Calculated properties

Formula; System; Theory; Remark; Result
a Si dangling bond (backed by three C) near the interface of nitrided SiO2 on the polar faces of 4H-SiC; 0.7 Å into the 4H-SiC from interface 1, the Si face, (0001), of 4H-SiC against nitrided SiO2, total charge 0, reaction: Si-F + H2O → Si-OH + HF; RPBE; "one path at one site in one model; an end point may not be fully relaxed; the path dips below its start; not checked against measurements"; initial state (IS) energy with the noninteracting neutral passivated defect and H2O gas molecule as the reference 1.10 eV
a Ga dangling bond (backed by three N) near the interface of SiO2 on the polar faces of Al0.25Ga0.75N; 0.6 Å into the Al0.25Ga0.75N from interface 1, the metal face, (0001), of Al0.25Ga0.75N against SiO2, total charge 0, reaction: among the atoms of Ga-H + H2O, a step that breaks Ga-H and O-H and forms Ga-O and H-H; HISS; "one path at one site in one model; not checked against measurements"; "initial state (IS) energy with the noninteracting neutral passivated defect and H2O gas molecule as the reference -2.35 eV; energy of the final state with respect to the neutral passivated site alone and a free H2O molecule -1.13 eV"
Si dangling bond with three Si back-bonds in the near-interface region of Si(001) covered by Al2O3; 0.5 Å into the Si from interface 2, the lower (001) face of Si against Al2O3, total charge 0, reaction: Si-H + H2O → Si-OH + H2; RPBE; "one path at one site in one model; the reactants have a lower arrangement; not checked against measurements"; initial state (IS) energy with the noninteracting neutral passivated defect and H2O gas molecule as the reference 0.41 eV
SiO2 on Si0.75Ge0.25(001) with the in-plane lattice parameter of the Si0.75Ge0.25 fixed to that of Si; Si dangling bond (backed by two Si and one Ge, a centre of the Pb family) near the interface, 0.9 Å into the Si0.75Ge0.25 from interface 1, total charge 0, reaction: Si-F + H2O → Si-OH + HF; r2SCAN+rVV10; "one path at one site in one model; the reactants have a lower arrangement; not checked against measurements"; initial state (IS) energy with the noninteracting neutral passivated defect and H2O gas molecule as the reference -0.25 eV
Si dangling bond with three Si back-bonds in the near-interface region of Si(001) covered by HfO2; 0.6 Å into the Si from interface 1, the upper (001) face of Si against HfO2, total charge 0, reaction: Si-H + H2O → Si-OH + H2; r2SCAN+rVV10; "one path at one site in one model; not checked against measurements"; "initial state (IS) energy with the noninteracting neutral passivated defect and H2O gas molecule as the reference -0.43 eV; TS energy vs. isolated neutral passivated site + H2O(g) 1.29 eV; energy of the final state with respect to the neutral passivated site alone and a free H2O molecule -0.26 eV"